When monoclinic GaIn2B2As5 (Cm, #8) is calculated with N12, the energy of mixing from GaB4As5 and GaIn4As5 in the Cm structure is 173.5 meV/atom.